According to r²SCAN+U+rVV10, Co2MgCsBr8 (P-1) has an EFG Vzz (Cs) of -1.63 ×10²¹ V/m², an EFG asymmetry parameter η at the Cs site of 0.45, a magnitude of the Cs quadrupole coupling constant of 0.135 MHz, a highest zero-field quadrupole resonance frequency of the Cs nuclei of 0.028 MHz, an EFG Vzz (Mg) of -0.07 ×10²¹ V/m² and an EFG asymmetry parameter η at the Mg site of 0.56.

At the r2SCAN level, NaMgBeF5 (C2/c) shows an EFG Vzz (Na) of 1.64 ×10²¹ V/m², an EFG asymmetry parameter η at the Na site of 0.86, a magnitude of the Na quadrupole coupling constant of 4.12 MHz, a highest zero-field quadrupole resonance frequency of the Na nuclei of 2.30 MHz, an EFG Vzz (Mg) of -2.14 ×10²¹ V/m² and an EFG asymmetry parameter η at the Mg site of 0.14.

According to r²SCAN+rVV10, ordered K0.5Li0.5MgBr3 (C2/c) has an EFG Vzz (K) of -1.42 ×10²¹ V/m², an EFG asymmetry parameter η at the K site of 0.18, a magnitude of the K quadrupole coupling constant of 2.08 MHz, a highest zero-field quadrupole resonance frequency of the K nuclei of 1.04 MHz, an EFG Vzz (Li) of -0.062 ×10²¹ V/m² and an EFG asymmetry parameter η at the Li site of 0.21.

According to r2SCAN, CsTeF6 (R-3m) has an EFG Vzz (Cs) of 4.46 ×10²¹ V/m², an EFG asymmetry parameter η at the Cs site of 0.00, a magnitude of the Cs quadrupole coupling constant of 0.370 MHz, a highest zero-field quadrupole resonance frequency of the Cs nuclei of 0.079 MHz, an EFG Vzz (Te) of -1.29 ×10²¹ V/m² and an EFG asymmetry parameter η at the Te site of 0.00.